Computed values

| compound | space group | system | method | remark | result |
|---|---|---|---|---|---|
| Ge | - | atomically thin sheet | r2SCAN | - | DOS near EF (about ±0.2 eV) 0.092 states/eV per atom; average in-plane Young's modulus Y2D 57.53 N/m |
| ordered MgSnS1.5Se0.5 | Pm | - | LDA | - | me* 0.30 m_0 |
| InGa3Se2S2 | P3m1 | +3% uniaxial strain along [1-100] | PBE0@PBE | - | calculated minimum vertical band gap 2.101 eV |
| ordered W0.5Mo0.5 | Cmme | +2% (010) biaxial strain, out-of-plane dimension fixed | MACE-MPA-0 (machine-learned potential) | without LO-TO splitting | highest-frequency Γ mode without LO–TO splitting 196 1/cm |
| Li2MnO2 | P-3m1 | +1% uniaxial strain along [0001] | LDA | - | maximum atom-resolved spin moment 4.286 Bohr magnetons |
| Y2Sc2InGa2N7 | Imm2 | +2% (010) biaxial strain | r2SCAN | - | me* 0.41 m_0 |
| ordered PbHf0.5Ti0.5O3 | Pmm2 | -1.6% (001) biaxial strain | MS2 | - | me* 0.32 m_0 |
| SnHfO4 | Cmmm | - | LDA | - | atomic volume 12.0 Å3/atom |
| WS2 | - | atomically thin sheet, -1% equibiaxial in-plane strain | PBE | - | ionisation energy 5.68 eV |
| Li2InBiS4 | C2/m | - | PBEsol | - | calculated bandgap energy 1.30 eV |
| GaBiI | P-3m1 | - | rev-vdW-DF2 | - | atomic volume 32.5 Å3/atom |
| VNbO4 | Cmmm | - | SCAN | - | net magnetization 0.32 μB per atom |